First-principles data

We ran HSE06 on a N<sub>O</sub>-Sr<sub>Zr</sub> pair in monoclinic zirconium oxide (charge +2, spin 1/2, on the O site with 3 Zr at a mean 2.09 Å, about C1 symmetry, nucleus: O with 4 Zr at 2.13 to 2.28 Å, 2.55 Å from the atom with the most spin) and found that its N<sub>p</sub>↑ − N<sub>p</sub>↓ in the atom's PAW sphere is 0.014 electrons.
We ran HSE06 on Cu<sub>Mg</sub> in magnesia (charge 0, spin 1/2, about D4h symmetry, nucleus: O with 5 Mg at 2.06 to 2.10 Å and 1 Cu at 2.16 Å, 2.16 Å from the atom with the most spin, mean of 4 alike) and found that its N<sub>p</sub>↑ − N<sub>p</sub>↓ in the atom's PAW sphere is 0.019 electrons.